## Pb₃CdSe₄ (Amm2), P = 1 GPa
GW (G0W0 from HSE06) results
median optical transition energy: 3.394 eV

## LuInSc₂Tl₄Se₈ (C2/m), P = 1 GPa
BLYP results
theoretical energy gap: 0.00 eV

## MgPd₆Ga (P4/mmm)
r2SCAN meta-GGA results
E_f: -0.46 eV/atom

## VHf₃S₄Te₄ (P3m1), +3.6% shear, axes [112̄0] and [0001]
r2SCAN+rVV10 results
remark: doubtful: the cells may differ in a second way, such as a distortion that only some of them made, so their differences needn't come from the stated change
avg. NN distance r_NN: 2.638 Å

## Hf₂TaS₅Te (P3m1)
r2SCAN+D3(BJ) results
lattice constant a: 3.579 Å
cell parameter along the c axis: 18.22 Å
calculated density: 6.785 g/cc
avg. NN distance r_NN: 2.551 Å
shortest S nearest-neighbour distance: 2.491 Å
longest S bond length in the first coordination shell: 2.531 Å

## chalcopyrite LiInTe2 (I-42d)
r2SCAN+D3(BJ)-ATM results
E_f: -0.77 eV/atom

## HgPbZnCdS₄ (Cm)
HSE06 hybrid DFT results
conduction-band effective mass: 0.38 m_0

## MgAl₂Se₄ (Aem2)
MS-PBEl results
conduction-band effective mass: 0.34 m_0